BaGa4Ni (Pmma)
functional: r2SCAN
ω_p: 4.11 eV
√⟨v_F²⟩: 6.46 ×10⁵ m/s
ρ_0λ product: 19.8 ×10⁻¹⁶ Ω m²
minimum plasma frequency: 3.69 eV
ω_p,max: 4.46 eV
ρλ product along the best axis: 18.2 ×10⁻¹⁶ Ω m²

Ga3La2Pd4Sc (P-4m2)
functional: r2SCAN
ω_p: 3.59 eV
√⟨v_F²⟩: 4.00 ×10⁵ m/s
ρ_0λ product: 16.0 ×10⁻¹⁶ Ω m²
minimum plasma frequency: 1.72 eV
ω_p,max: 4.22 eV
ρλ product along the best axis: 11.6 ×10⁻¹⁶ Ω m²

Cu4Rh3Ti4 (Immm)
functional: r2SCAN
ω_p: 3.12 eV
√⟨v_F²⟩: 2.95 ×10⁵ m/s
ρ_0λ product: 16.3 ×10⁻¹⁶ Ω m²
minimum plasma frequency: 1.58 eV
ω_p,max: 4.18 eV
ρλ product along the best axis: 9.55 ×10⁻¹⁶ Ω m²

ordered BaSn0.5Ge0.5 (P2_1/m)
functional: r2SCAN
ω_p: 1.74 eV
√⟨v_F²⟩: 4.15 ×10⁵ m/s
ρ_0λ product: 76.0 ×10⁻¹⁶ Ω m²
minimum plasma frequency: 0.78 eV
ω_p,max: 2.36 eV
ρλ product along the best axis: 45.2 ×10⁻¹⁶ Ω m²